At the DFT-r2SCAN level, CsScIr5Ge2 [P4/mmm] shows a bulk modulus B of 76 GPa. According to DFT-r2SCAN, Co8Ga [I4/mmm, tetragonal] has a bulk modulus B of 197 GPa. According to DFT-r2SCAN, Ir2ZnSi [Fm-3m, cubic] has a bulk modulus B of 270 GPa. According to r2SCAN+rVV10, ordered Ga0.5Al0.5As [P63mc, hexagonal] has a bulk modulus B of 76 GPa. According to DFT-r2SCAN, Heusler MgPd2Sb has a bulk modulus B of 118 GPa. According to r2SCAN+rVV10, Tl2GaCl9 [C2221] has a bulk modulus B of 9 GPa. According to DFT-r2SCAN, LiMn3Sb2 [P4/nmm, tetragonal] has a bulk modulus B of 44 GPa. At the DFT-r2SCAN level, Ni8Al2Si [Cmmm, orthorhombic] shows a bulk modulus B of 211 GPa. At the DFT-r2SCAN level, Rb2Sc9Te12 [P-31m] shows a bulk modulus B of 36 GPa. At the r2SCAN+rVV10 level, Tl2Si4O9 [P63/m, hexagonal] shows a bulk modulus B of 110 GPa. At the r2SCAN+rVV10 level, Zr3Ni3As4 [I-43d, cubic] shows a bulk modulus B of 154 GPa. At the r2SCAN+rVV10 level, stannic oxide [P21/c, monoclinic] shows a bulk modulus B of 201 GPa. Measurements on SnO2 (cassiterite (rutile structure), P42/mnm) find a bulk modulus of 212.3 GPa (298 K, adiabatic). According to r2SCAN+U, Na3WO5 [P21/c] has a bulk modulus B of 42 GPa. According to r2SCAN+rVV10, Y5Ge4Se14 [P1, triclinic] has a bulk modulus B of 46 GPa. According to DFT-r2SCAN, YNb2Pd9 [I4/mmm, tetragonal] has a bulk modulus B of 178 GPa. According to DFT-r2SCAN, Li8Sr8Mg2Ga8Al13SiN31 [P1] has a bulk modulus B of 126 GPa.